Calculated properties

We ran r²SCAN on SrP (#71) and found that its net moment is 0.0 μB per atom.
When RbSeO2F (#40) (spin-unpolarized) is calculated with r²SCAN, the density is 3.51 g/cm³ and the cohesive energy is 3.62 eV/atom.
We ran r²SCAN+rVV10 on K2BeZnAs2 (Pmmn) and found that its density is 3.48 g/cm³, its energy above competing phases is 17 meV/atom and its cohesive energy is 2.81 eV/atom.
When AgB2 (P-6m2) is calculated with GGA-PBEsol, the volume is 11 Å³ per atom.
When Yb2Ge (#225) is calculated with r²SCAN (remark: the magnetic order is undecided), the largest atomic moment is 0.10 μB, the magnetisation is 0.02 T, the size of the spin polarisation at Fermi level is 79 % and the lead of parallel spins over the best other order is 0.0 meV per magnetic atom.
When KNa(N3)2 (Cmme) is calculated with r²SCAN, the density is 2.11 g/cm³, the energy above competing phases is 22 meV/atom and the cohesive energy is 3.97 eV/atom.
We ran r²SCAN+rVV10 on HgPO3Cl (#4) and found that its density is 5.14 g/cm³, its energy above competing phases is 16 meV/atom and its cohesive energy is 4.00 eV/atom.
When Sc2CuBe3 (#166) is calculated with r²SCAN, the net moment is 0.0 μB per atom.
We ran rev-vdW-DF2 on TiSiAs (#129) and found that its energy of formation is -0.6 eV per atom.
We ran PBEsol with the coupling to phonons on ScRh3B (#221) and found that its Sommerfeld coefficient γ is 10.33 mJ/(mol K²).
We ran r²SCAN on Na2Si(O2)3 (P321) (remark: without LO-TO splitting) and found that its top optical phonon is 933 cm⁻¹.
We ran r²SCAN on Na2(BF4)(BH4) (#1) and found that its density is 1.95 g/cm³ and its cohesive energy is 4.05 eV/atom.